DFT results

Within LDA, $\mathrm{Sb_{Ca}}$ in cubic calcium manganese fluoride (CaMnF$_{6}$) (space group Fm-3m, cubic) (1 of 4 replaced) is found to have a calculated widest gap near the Fermi level of 1.228 eV and a calculated gap between filled and empty levels of 1.228 eV.
Neutral $\mathrm{v_{N}}$ in hexagonal radium thorium nitride (RaThN$_{2}$) (space group P6$_{3}$/mmc, hexagonal) (32-site supercell) was studied in HSE06 (remark: doubtful), where its calculated widest gap near the Fermi level equals 0.248 eV, its net spin moment of the cell equals 0.500 μB and its largest spin moment on one atom equals 0.031 μB.
Neutral $\mathrm{v_{S}}$ (site 2 of 2) in rhombohedral Zn$_{2}$STe (space group R3m, rhombohedral) (32-site supercell) was studied in r2SCAN+SOC, where its calculated widest gap near the Fermi level equals 0.583 eV and its calculated gap between filled and empty levels equals 0.583 eV. Measurements on undoped ZnS0.5Te0.5 (alloy) find a band gap of 2.36 eV.
Within RS-DDH, $\mathrm{Zn_{Cd}}$ (site 4 of 4) in monoclinic magnesium cadmium sulfide (MgCd$_{2}$S$_{3}$) (space group Cm, monoclinic) (1 of 12 replaced) is found to have a calculated widest gap near the Fermi level of 3.316 eV and a calculated gap between filled and empty levels of 3.316 eV.